Crystal, Space group, System, Theory, Remark, Result
rhombohedral FeGaO6Sb2, "R3, No. 146", "Sn_{Sb} (site 2 of 2), 1 in 6", PBE, -, total spin moment m_s of the cell 14 μ_B; largest on-site spin moment 3.902 μ_B
orthorhombic ordered FeSe0.5Te0.5, "Pmmn, No. 59", -, PBEsol, -, lattice parameter a 3.879 angstrom; lattice parameter b 4.931 angstrom; c 6.672 angstrom; calculated density 8.282 g/cm^3; mean nearest-neighbor separation 2.478 angstrom; minimum interatomic distance 2.433 angstrom
rhombohedral ordered Hf0.5Zr0.5N, "R-3m, No. 166", "neutral C_{i}, 28-atom cell", r2SCAN, -, maximum host-atom displacement 1.422 angstrom
rhombohedral In3O6Sc, "R3, No. 146", -, PBEsol, doubtful, reciprocal of the direction-averaged inverse hole effective mass 1.990 m₀
rhombohedral AsGa2N, "R3m, No. 160", "(11-20) facet, 7.2 Å film", PBE, doubtful: the cell isn't fully relaxed, CBM depth below vacuum 3.73 eV
indium(II) telluride (InTe), -, "Br_{Te} in a sheet, 1 in 18", PET-OMat-S+D3(BJ) (machine-learned potential), -, substitution energy E_sub -0.69 eV
PtNiAl2, I4/mmm, "(100) surface, 6.2 Å film", r2SCAN, -, WF 4.89 eV
cubic HgLi3, "Fm-3m, No. 225", "(110) facet, 6.9 Å film", r2SCAN, doubtful: it includes the strain energy of another functional's geometry, specific surface energy 0.66 J m⁻²